First-principles data

Within r²SCAN+rVV10//rev-vdW-DF2, CH3CCH2(ad) → CH2CCH2(ad) + H(ad) on β-Mo2N(001) (Mo/N-terminated) (remark: not checked against measurements) is found to have a surface reaction energy ΔE, each adsorbate in its own cell of -0.42 eV.
w-BN with a 180° domain wall on (31-40) (an IDB* broken by a kink at every 3.5 cells, which steps forward by shifting these kinks along, with both directions across the polar axis strained by +2%) was studied in HSE06 on r²SCAN+rVV10 geometries (remark: not checked against measurements; small changes of the gap are unreliable), where its calculated band-gap energy (of a single domain, on the supercell's k-mesh) equals 6.73 eV, its calculated band-gap energy (with the walls, on the supercell's k-mesh) equals 6.68 eV, its valence band maximum referenced to the monodomain VBM equals -0.01 eV and its conduction band minimum relative to that of a single domain equals -0.07 eV.
the gas-phase reaction La(NHMe)3 → La(NHMe)2 + NHMe was studied in ωB97M(2)//PBE0-D3(BJ) (remark: not checked against measurements), where its bond dissociation energy at 298 K (as an enthalpy) equals 352.2 kJ/mol.
Ca incorporated on the Ga sublattice in α-gallium(III) nitride (charge state -1) was studied in DFT (r2SCAN), where its 4-atom average of the N net atomic charge (Bader) at 2.2 Å from the defect center equals -1.67 e, its Bader atomic charge at a single N site (distance to defect centre: 3.1 Å) equals -1.62 e, its 9-atom average of the Ga net atomic charge (Bader) at 3.2 Å from the defect center equals 1.61 e and its Bader atomic charge at a single Ga site (distance to defect centre: 3.3 Å) equals 1.61 e.
Ca2MgPd2 (Immm, No. 71) (r2SCAN-relaxed structure, a < b < c) was studied in DFT (PBEsol), where its ballistic conductance per unit area across the (001) plane equals 0.419 ×10¹⁵ S/m², its ballistic conductance per unit area across the (100) plane equals 0.527 ×10¹⁵ S/m², its ballistic conductance per unit area across the (010) plane equals 0.519 ×10¹⁵ S/m², its ballistic conductance per unit area across the (110) plane equals 0.542 ×10¹⁵ S/m², its ballistic conductance per unit area across the (101) plane equals 0.538 ×10¹⁵ S/m² and its ballistic conductance per unit area across the (011) plane equals 0.514 ×10¹⁵ S/m².
An Y substitutional in silicon-I (charge +1, atom: Si with 3 Si at 2.35 to 2.36 Å and 1 Y at 2.86 Å, 2.9 Å from the defect) was studied in PBEsol ΔSCF on r²SCAN geometries (remark: such values missed their lab check; one k-point can split like atoms by about 0.3 eV; the frozen core may make Si's shifts 10 to 20% too large), where its Si 2p binding energy shift with respect to the pristine bulk equals -0.44 eV.
Within r²SCAN+rVV10, ZrCp(NMe2)3 adsorbed on amorphous InGaZnO4 with 6.9 OH per nm² (coverage 0.86 per nm², reacted: ZrC11H24N3 (with H from the surface, on Ga and O)) (remark: not checked against measurements; one small patch, and a learned potential made the glass; the surface is metastable, as it has a lower form; other products may be lower) is found to have a reactive adsorption energy E_ads vs. gas-phase adsorbate (more negative = stronger binding) of -2.47 eV.
Within r²SCAN+rVV10, a neutral Si atom on Al's site in adsorbate-free AlN(10-10) (periodic surface cell, 1.23 nm²) is found to have a ⟨d(Si–host)⟩ for the bonds of Si in the top atomic layer of 1.78 angstrom, a d_mean of the Si–host bonds, Si in the 2nd atomic layer of 1.76 angstrom, an average silicon–host bond length (silicon in the third atomic layer) of 1.77 angstrom, a mean length of the Si atom's bonds to the host (in the fourth atomic layer) of 1.77 Å and an average bond length between a Si atom in the sixth atomic layer and its host neighbors of 1.78 angstrom.